Simulation summary

Compound & Space group & Method & Crystallographic density D$_{x}$ [g cm⁻³] & Energy relative to competing phases [meV atom⁻¹] & E$_{coh}$ [eV atom⁻¹] & Total density of states (TDOS) at E$_{F}$ [per eV per atom] \\
\hline
Y3InC & Pm-3m & DFT (r2SCAN) & 5.49 & -110 & 5.17 & 0.07 \\
tetragonal CeB$_{4}$C$_{2}$ & I4/mmm, no. 139 & DFT (r2SCAN) & 5.80 & 248 & 6.51 & 0.35 \\